Calculated properties

* Ge_2O≡Ge dangling bond near the Ge(001)/GeO2 interface, 0.9 Å into the Ge from interface 1, total charge 0, reaction: Ge• + NH3 → Ge-NH2 + H: r2SCAN (remark: one path at one site in one model; the bonds that change differ from those named; the released atom ends up bonded, not free; not checked against measurements) relative energy of the initial state (zero: separated neutral dangling bond and NH3 gas molecule) -0.80 eV, transition-state energy, ETS, with the bare neutral dangling bond and NH3 in the gas phase as the energy zero 0.80 eV, final-state energy relative to the isolated neutral dangling bond and gas-phase NH3 0.62 eV